DFT results

## bare cubic TaN(100), distorted, (benzene)(1,3-cyclohexadiene)ruthenium adsorbed, simulation cell cross-section 1.54 nm²
r²SCAN+rVV10 results
remark: a structure isn't fully relaxed; crowded by its periodic images; the adsorbed molecule has a nearly broken bond; the ideal slab's distortion is peculiar to this cell
difference in cell dipole moment, after minus before adsorption (positive if its positive end points outward): 0.02 e Å
ΔΦ: -0.09 eV
zero-point correction to the adsorption energy, ΔE_ZPE: -0.12 eV
entropy change on adsorption (harmonic approximation, 250 °C, 1 bar): -233 J/(mol K)

## OCH3-functionalized α-cristobalite SiO2(101) (4.9 groups nm⁻²), MoCl5 adsorbed, simulation cell cross-section 1.63 nm²
r²SCAN+rVV10 results
difference in cell dipole moment, after minus before adsorption (positive if its positive end points outward): -0.71 e Å
zero-point correction to the adsorption energy, ΔE_ZPE: 0.02 eV
entropy change on adsorption (harmonic approximation, 250 °C, 1 bar): -187 J/(mol K)

## OH/H-terminated Si(100)-(2×1) (one of each per dimer, all OH on the same side of the dimer row), MoOCl4 adsorbed, simulation cell cross-section 1.18 nm²
r²SCAN+rVV10 results
remark: an electron probably moves on adsorption
difference in cell dipole moment, after minus before adsorption (positive if its positive end points outward): -1.13 e Å
zero-point correction to the adsorption energy, ΔE_ZPE: 0.02 eV
entropy change on adsorption (harmonic approximation, 250 °C, 1 bar): -174 J/(mol K)

## bare W(110) surface, WF6 adsorbed, simulation cell cross-section 1.13 nm²
r²SCAN+rVV10 results
remark: a lower, reacted state exists
difference in cell dipole moment, after minus before adsorption (positive if its positive end points outward): -0.34 e Å
ΔΦ: 0.55 eV
zero-point correction to the adsorption energy, ΔE_ZPE: 0.01 eV
entropy change on adsorption (harmonic approximation, 250 °C, 1 bar): -174 J/(mol K)